DFT results

| compound | method | effective mass of electrons [m_e] |
|---|---|---|
| vacancy-ordered double perovskite dipotassium hexabromoplatinate | r2SCAN+rVV10 | 0.51 |